{"formula": "trigonal WSSe", "sg": "P3m1", "case": "P3m1 ordering, 20% unlike pairs", "xc": "GFN1-xTB (tight binding)", "remark": "doubtful: it relaxed to a cell whose proportions differ from the given one's by over 8%", "configurational energy relative to the ordered P3m1 structure containing 13% unlike pairs [meV atom⁻¹]": 10.74}